{"formula": "PbS", "sg": "P63/mmc", "case": "start: HSE06", "xc": "G0W0@HSE06", "lowest direct QP gap from one-shot GW starting from HSE06 [eV]": 0.56, "smallest vertical gap relative to the band gap Eg, both from HSE06-based G₀W₀ [eV]": 0.00, "lab value": "PbS (rocksalt, Fm-3m): smallest direct gap 0.41 eV (300 K)"}